Computed values

At the harmonic transition-state theory on r2SCAN+rVV10//rev-vdW-DF2 level, cyclo[C(CH3)CH2CH2CH2CH2]* → cyclo[C(CH3)CH2CH2CH2CH]* + H* on Ir(100) (remark: the same calculation in rev-vdW-DF2 missed its lab check on barriers) shows a log10 of the rate constant of the forward reaction in s⁻¹ at 200 °C of 11.3, a log10 of the rate constant of the forward reaction in s⁻¹ at 300 °C of 11.6, a log10 of the rate constant of the forward reaction in s⁻¹ at 400 °C of 11.8 and a log10 of the reverse reaction rate per site in s⁻¹ at unit coverages and 300 °C of 3.5.